We ran r2SCAN-D4//PBE0-D3(BJ) on the gas-phase reaction Hf(NEtMe)4 + H2O → Hf(NEtMe)3(OH) + HNEtMe (remark: not checked against measurements) and found that its reaction enthalpy ΔHr at T = 298 K is -69.2 kJ mol⁻¹.